* Si(001)-2×1 surface without adsorbates, band of the rock of SiH2 bonded to Si (mixed with the wag of SiH2 bonded to Si; one mode per cell) at the reacting site after the step Si2H6(g) → Si2H5* + H* (at the two atoms of one dimer (bare Si and bare Ge)), A_cell = 2.4 nm²: r²SCAN+rVV10 (remark: not checked against measurements; this method's intensities are noisy on Si and Ge, and weak ones by twofold or more; the product may have lower forms) infrared intensity (per cell, field normal to the surface) 12 km/mol
* OH-terminated α-cristobalite SiO2(101) with 4.9 single Si-OH groups per nm², band of the antisymmetric Hf-Cl stretch of Cl bonded to Hf (one mode per cell) at the reacting site before the step O-HfCl3* + NH3 → O-HfCl2(NH2)* + HCl (earlier: HfCl4 binds at O-H and loses Cl as HCl), A_cell = 1.6 nm²: GGA-PBEsol (remark: not checked against measurements; less sure, as it couples to atoms that were held) infrared intensity (per cell, field normal to the surface) 5.1 km/mol